First-principles data

[r²SCAN+rVV10] single Pt atom adsorbed on monolayer MoTe₂ (remark: this method missed its lab check on metal adatoms): adsorption energy from the free atom (negative if bound) = -3.614 eV
[transition-state theory on r²SCAN+rVV10] lone In adatom at a square-microfaceted A step on Re(0001) (remark: this method missed its lab check on barriers): rate per path of hopping along the step's foot (25 °C) = 5.2e+06 s⁻¹, rate per path of hopping along the step's foot (100 °C) = 7.2e+07 s⁻¹, rate per path of hopping along the step's foot (250 °C) = 1.4e+09 s⁻¹, rate per path of hopping along the step's foot (400 °C) = 7.5e+09 s⁻¹
[rev-vdW-DF2] atomic Si adsorbed on Si-terminated C54-TiSi2(111) precovered with 8.8 Si per nm², 1.82 nm² cell (remark: the search may have missed a lower arrangement of the layer): shortest bond from adsorbate Si to surface Si = 2.41 Å, shortest bond from adsorbate Si to surface Ti = 2.88 Å
[DFT (r2SCAN)] amorphous In-Ga-Zn oxide (In:Ga:Zn = 1:3:6), O atom (bonded to 1 Ga and 3 Zn; 2.40 Å from the defect) at two interstitial H from a split H2 (charge 0; as one H on metal and a hydroxyl; the metals nearest to either H are Zn at 1.7 Å, Zn at 1.8 Å, Ga at 2.3 Å, Zn at 2.5 Å and In at 2.7 Å) (remark: not checked against measurements; a learned potential made the glass; with the core hole its sign may differ): initial-state O 1s binding-energy shift (relative to its element's mean in the defect-free film) = 0.16 eV, initial-state O 1s binding-energy shift (relative to the same atom without the defect) = -0.50 eV
[r²SCAN-D4//ωB97X-D3(BJ)] the gas-phase ligand exchange PtH2(MeCp)(CH3) + AlH3 → PtH3(MeCp) + AlH2(CH3) (remark: not checked against measurements; part of the path wasn't followed, so the barrier may be higher): transition-state enthalpy at 298 K (relative to the separated reactants, singlet path, step 2 of 2) = -52.2 kJ/mol
[DD-r²SCAN] C (Fd3̄m, no. 227), (Be_C–Hᵢ) defect complex, net spin 1 μB at charge 0 and 0 μB at charge -1 (remark: such values missed their lab check): relaxation energy (charge 0, from the geometry of charge -1) = 0.28 eV, Huang Rhys factor (charge 0, from the geometry of charge -1) = 2.8, effective phonon energy (charge 0, along the 0/-1 configuration coordinate) = 99 meV, relaxation energy (charge -1, from the geometry of charge 0) = 0.37 eV, Huang Rhys factor (charge -1, from the geometry of charge 0) = 2.9, effective phonon energy (charge -1, along the 0/-1 configuration coordinate) = 127 meV
[RPBE on rescaled r²SCAN geometries] W₂N (tungsten nitride) (I4₁/amd, no. 141), freestanding 0.79 nm (001) film, 12 atomic layers, both faces W-terminated and cut 0.14 Å above the next N layer, 300 K, current along the more conductive in-plane <100> axis (remark: not checked against measurements): ballistic conductance per width (Fermi level shifted by -0.2 eV) = 8.16 G₀/nm, ballistic conductance per width (Fermi level shifted by -0.1 eV) = 8.45 G₀/nm, ballistic conductance per width (Fermi level shifted by +0.1 eV) = 7.60 G₀/nm, ballistic conductance per width (Fermi level shifted by +0.2 eV) = 7.54 G₀/nm
[RPBE ΔSCF on r²SCAN+rVV10 geometries] bare TiN(100), C atom (in CH3In; bonded to 3 H and In) of the adsorbed product of the step InMe2* → InMe* + Me* (earlier: InMe3 dissociates at its bond to Me), coverage 0.86 per nm² (remark: its lab check passed, but had no case like this; the program warned about the relaxation's electronic state; the product may have lower forms): core-level C 1s binding energy (from the Fermi level, calibrated to one measured line) = 283.92 eV
[DFT (r2SCAN)] trigonal LiNbO₃, Re_Nb center: distance from the Re atom to its nearest neighbour, O (charge -1) = 1.98 Å, displacement of the Re atom from the lattice site (charge -1) = 0.13 Å
[DFT (PBEsol)] Co (P63/mmc), step along [-12-10] (that of faces tilted towards (0001)) on the (10-11) surface, unreconstructed, terrace ending in a close pair of planes, one layer high, from the vicinal (30-34) surface with terraces 14.5 Å wide, lowest-energy edge termination in PBEsol, whose least coordinated atom is Co with 7 neighbours, mean over the Co atoms with 8 neighbours within 2.92 Å: outward displacement from the bulk site (normal to the vicinal surface) = -0.04 Å, mean change in its bond lengths from the bulk = -0.9 %, centre of its occupied d states (relative to the Fermi level) = -2.02 eV, atomic magnetic moment = 1.79 μB
[DFT (r2SCAN)] CoSi (P213), He migration by the interstitial mechanism, at the highest saddle for diffusion in three dimensions, He next to 1 Co and 1 Si: vibrational energy ħω of He in the fixed host (lower of two modes across the path) = 79 meV, vibrational energy ħω of He in the fixed host (higher of two modes across the path) = 100 meV
[r²SCAN+rVV10] am-Al₂O₃ with a surface F concentration of 7.2 at./nm², As atom (bonded to 3 H, and to Al of the surface) of intact adsorbed AsH3, coverage 0.90 per nm² (remark: one small patch, and a learned potential made the glass; the surface is metastable, as it has a lower form): bond length As-H = 1.50 Å, bond length As-Al (to the surface) = 2.66 Å, height above the adsorbate-free surface's top heavy atom = 0.8 Å
[HSE06 on r²SCAN geometries] amorphous indium-zinc oxide (1:1 In:Zn), O atom (bonded to 3 In; 2.49 Å from the defect) at an O vacancy (charge +2; the missing O was bonded to 4 In; nearest metals In at 2.3 Å, In at 2.5 Å, In at 2.7 Å, In at 2.8 Å and Zn at 3.1 Å) (remark: such values missed their lab check; a learned potential made the glass; includes a lasting rearrangement of the glass): quadrupole coupling C_Q of ¹⁷O = 6.37 MHz
[r²SCAN+rVV10//rev-vdW-DF2] the reaction CH3CH2OH* → CH2CH2OH* + H* on Ru(0001) precovered with 3.1 Me-amd per nm², 1.59 nm² cell, Me-amd: N,N'-dimethylacetamidinate (remark: the same calculation in rev-vdW-DF2 missed its lab check on clean surfaces' barriers; it binds differently on the clean surface; the clean surface's cell may differ in width): energy of the transition state less that on the clean surface, both relative to the gas = 0.85 eV
[PBEsol ΔSCF on HSE06 geometries] pseudomorphic Si₀.₅Ge₀.₅ layer on the Si(001) substrate, Ge atom (bonded to 4 Si at 2.40 to 2.60 Å; 2.2 Å from the defect's centre; 0.9 Å into the Si0.5Ge0.5 from the interface) at a Si vacancy (charge -2; 2.1 Å into the Si0.5Ge0.5 from the interface) in a stack (remark: atoms' shifts narrowly missed their lab check; one small model of the interface): core-level Ge 2p binding-energy shift (relative to the mean line inside the Si0.5Ge0.5 without the defect) = -0.72 eV, initial-state part of the Ge 2p shift (relative to the mean line inside the Si0.5Ge0.5 without the defect) = -0.65 eV, final-state (screening) part of the Ge 2p shift (relative to the mean line inside the Si0.5Ge0.5 without the defect) = -0.07 eV
[DFT (r2SCAN)] C-substituted GaSb (F-43m, 3.12% C occupancy on the Sb site, 5.5×10²⁰ cm⁻³), periodic array of neutral dopants, at the undoped r2SCAN+rVV10 lattice (remark: not checked against measurements): calculated change in the band gap from the dopants' lattice strain alone = 0.185 eV
[r²SCAN ΔSCF on r²SCAN+rVV10 geometries] hydroxylated (001) face of monoclinic-phase ZrO₂ bearing 7.5 bridging OH groups per square nanometer, surface O atom (bonded to 2 Zr, and to Zr of the adsorbate; 0.7 Å below the adsorbate-free surface's top heavy atom; one of 2 alike) beside the adsorbed product of the step O-H* + Zr(NMe2)4 → O-Zr(NMe2)3* + HNMe2, coverage 0.93 per nm² (remark: its lab check passed, but had no case like this; the product may have lower forms): core-level O 1s binding energy (from the vacuum level of the adsorbate-free surface, calibrated to one measured line) = 534.60 eV, core-level O 1s binding-energy shift (relative to the substrate's own line) = -0.43 eV, initial-state part of the O 1s shift (relative to the substrate's own line) = -0.46 eV, final-state (screening) part of the O 1s shift (relative to the substrate's own line) = 0.03 eV
[hybrid DFT (HSE06)] zinc-blende GaP (F-43m), Zr on Ga's site, net spin 0 μB at charge +1 and 1 μB at charge 0: mass-weighted displacement ΔQ between the charge states (+1/0) = 1.13 amu^½ Å, largest displacement of an atom between the charge states (+1/0) = 0.04 Å
[ωB97M-V/SMD//B3LYP-D4] Si–Si cleavage step in silicon wet etching by aqueous HF₂⁻ with NH₄⁺ (cluster model Si(SiH₃)₃-SiH₃), 3 further explicit waters, etchant at 1 mol/L, its parts already together, direct path with no adduct (remark: this method missed its lab check): gas-phase electronic part of the Gibbs energy barrier at 25 °C = 102.0 kJ/mol, continuum solvation part of the Gibbs energy barrier at 25 °C = -24.3 kJ/mol, zero-point part of the Gibbs energy barrier at 25 °C = 3.3 kJ/mol, thermal enthalpy part of the Gibbs energy barrier at 25 °C = 0.6 kJ/mol, entropic (-TΔS) part of the Gibbs energy barrier at 25 °C = 54.1 kJ/mol
[rev-vdW-DF2] clean Rh(111), ordered monolayer of the phosphonic acid C8H19O3P (R-PO(OH)2 → RPO3H* + ½ H2, R = octyl), 4.6 molecules per nm², 2 per cell (remark: this kind of calculation missed its lab check; such tilts were far too large): mean tilt of the tails from the surface normal = 35 degrees
[HSE06 at r²SCAN's lattice] wurtzite GaN (P6₃mc, no. 186), (Si_Ga–V_Ga) defect complex, charge -2, C1 symmetry, local vibrational mode: the 3rd highest of 6 found about its light atoms, mainly a stretch of N-Si (remark: the defect has a further local mode, which wasn't calculated; may lie within the host's longitudinal optical band): harmonic wavenumber = 762 cm-1
[DFT (r2SCAN)] Cu substituting for Co at the coincidence interface of Si-terminated CoSi2(111) with bcc Ta(110), substituting on the most open Co site, one solute atom per 1.22 nm², matched at 5:8 surface cells, rotated by 24.7°, Ta strained by 0.5% and -1.5% (remark: not checked against measurements; an idealized interface, with no sites tried inside the Ta): segregation energy from a substitutional site in bulk CoSi2 (negative if bound) = 0.05 eV
[PBEsol on HSE06 geometries] monoclinic HfO₂ (P2₁/c, no. 14), (La_Hf–Liᵢ) defect complex, charge +2, spin 1, about C1 symmetry, nucleus: O with 1 O at 2.10 Å and 4 Hf at 2.17 to 2.49 Å, 4.81 Å from the atom with the most spin: isotropic ¹⁷O hyperfine coupling a = -24.4 MHz, axial ¹⁷O hyperfine coupling b (A∥ = a + 2b) = -31.3 MHz, quadrupole coupling eQVzz/h of ¹⁷O = -5.53 MHz, net spin on the atom (in its Voronoi cell) = 0.394 electrons
[ωB97M-V/C-PCM//B3LYP-D4] aqueous oxidation of the Ge-Si bond of GeH2-Si on an edge of a ten-atom cage cut from silicon and capped with H, as on a (100) face, with Si elsewhere (a cluster model of SiGe) by H2O2, 3 further explicit waters, etchant at 1 mol/L, multistep oxidation (remark: this method missed its lab check; in ωB97M-V/SMD it lies below a neighboring minimum, so is no barrier from that side): Gibbs energy of the first transition state relative to the separated reactants (Si-O forms and 2 H transfers, 25 °C) = 105.9 kJ/mol